Q: What does rev-vdW-DF2//r²SCAN+rVV10 give for initially pristine α-Al₂O₃(11̄02) with HBr adsorbed at 6.6 nm⁻² (1.22 nm² supercell) (remark: a rebuilt layer, which a real surface needn't reach)?
A: The change in vacuum level on surface modification, aligned to the potential in the slab interior is 1.68 eV.